DFT results

According to B3LYP-D4/C-PCM, the intermediate in the aqueous oxidation of the Si-Si bond of SiH(SiH3)2-SiH3 (a cluster model of silicon) by H2O2 with NH3 (3 further explicit waters, etchant at 1 mol/L, its parts already together, multistep oxidation; at this point: with the bond whole) has a Si-Si distance (bond to the leaving group) of 2.367 Å. At the B3LYP-D4/C-PCM level, the second transition state in the aqueous cleavage of the Si-Si bond of SiH2(OH)-SiH2PH2 (a cluster model of phosphorus-doped silicon) by HF2⁻ (3 further explicit waters, etchant at 1 mol/L, associative path; at this point: Si-Si breaks and H transfer) shows a Si-Si distance (bond to the leaving group) of 3.111 Å and a magnitude of the imaginary frequency of 86 cm-1. At the B3LYP-D4/C-PCM level, the second transition state in the aqueous oxidation of the Si-Si bond of SiH(SiH3)F-SiH3 (a cluster model of silicon) by peracetic acid (3 further explicit waters, etchant at 1 mol/L, multistep oxidation; at this point: Si-O forms, Si-Si breaks, O-O breaks and 2 H transfers) shows a Si-Si distance (bond to the leaving group) of 2.442 Å and a magnitude of the imaginary frequency of 495 cm-1. At the B3LYP-D4/C-PCM level, the third intermediate in the aqueous cleavage of the Si-Si bond of SiH2(OH)-SiF3 (a cluster model of silicon) by water (3 further explicit waters, in pure water, associative path; at this point: with the bond broken and a new group on the center) shows a Si-Si distance (bond to the leaving group) of 4.481 Å.